First-principles data

PBEsol run on Si-site Cl at the coincidence heterointerface of NiSi2(111) (Si termination) with TaN(0001) (WC prototype, Ta termination), A = 0.88 nm² per solute, coincidence lattice of 7:12 surface meshes, azimuthal rotation 10.9°, TaN strained by -1% and -1% (remark: not checked against measurements; an idealized interface, with no sites tried inside the TaN) finished: solute segregation energy to the energetically preferred site from a substitutional site in bulk NiSi2 (negative if bound) = -0.93 eV
PBEsol run on Co_Si at the Σ11 (113)[1-10] symmetric tilt grain boundary in CaF2-type NiSi2, Γ = 1/0.72 atoms/nm² (remark: not checked against measurements) finished: solute segregation energy to the energetically preferred site from a substitutional site in bulk NiSi2 (negative if bound) = -0.16 eV